First-principles data

The reaction Y-O + HCl → Y-Cl + H-O of one molecule with one Y-O bond in a-Y₂O₃ (before exposure to the molecule, at one Y–O bond (2.19 Å) selected for a low-lying transition state, attacked Y with 6 O neighbours, leaving O with 3 Y neighbours at 113° and 124° to the bond) was studied in r2SCAN+rVV10 (remark: a learned potential made the glass), where its Bader effective charge of the Y being attacked equals 2.19 e and its q_Bader(leaving O) equals -1.46 e.